MgHfPtZn (F-43m), neutral N_i defect, 32-atom cell | r2SCAN+SOC | near-Fermi-level density of states (DOS, window half-width ≈ 0.4 eV): 0.328 states/eV per atom
ordered ZnIn0.5Al1.5O4 (R-3m), Cd_In defect, 1 in 4 | r2SCAN+rVV10 | total spin moment per cell: 1 μB | highest spin magnetic moment among all atomic sites: 0.119 μB
Ti3SiO8 (P2/m), neutral V_Ti defect (site 1 of 2), 48-atom cell | DFT (PBEsol) (remark: doubtful: the moment doesn't fit the electron count, so bands are partly filled on this k-mesh) | total spin moment per cell: 2.407 μB | highest spin magnetic moment among all atomic sites: 0.532 μB
Zn2PAt (I-42d), (110) surface, 8.5 Å film | DFT (r2SCAN) | ionization potential: 5.86 eV
chalcopyrite MgGeP2, Pt_Mg defect, 1 in 8 | M06-SX (remark: doubtful) | calculated largest E_g near the Fermi energy: 0.962 eV [observed: undoped MgGeP2 (sphalerite, F-43m): band gap 2.0 eV]
Ti8Co6PdPt (P2/m) | DFT (PBEsol) (remark: doubtful) | density: 8.041 g/cc | average nearest-neighbor distance ⟨d_NN⟩: 2.505 Å | unit-cell edge length a: 7.291 Å | unit-cell edge length b: 4.251 Å | c: 7.312 Å | conventional unit cell angle β: 108.9 degrees
Rb2CdF4 (I4/mmm), (001) surface, 20.7 Å film | PBEsol+D3 | ionization potential: 5.60 eV
Ag2Te2S (C2/m) | DFT (PBEsol) | volume: 26.1 A^3/atom
ordered Mn2FeGe0.5Si0.5 (P-4m2), neutral Fe_Si defect, 32-atom cell | DFT (PBEsol) (remark: doubtful) | near-Fermi-level density of states (DOS, window half-width ≈ 0.4 eV): 0.779 states/eV per atom | spin polarization around the Fermi energy: 58.32 % | total spin moment per cell: 20.08 μB | highest spin magnetic moment among all atomic sites: 2.494 μB
ZrSn4S7Se3 (P3m1) | r2SCAN+D3(BJ) | unit-cell edge length a: 3.707 Å | c: 30.06 Å
CaYIr2Ga(100) slab (Imm2), 10.1 Å film | BEEF-vdW | near-Fermi-level density of states (DOS, window half-width ≈ 0.2 eV): 0.482 states/eV per atom
BaMnGa3 (P4/mmm) | GAM | highest spin magnetic moment among all atomic sites: 2.696 μB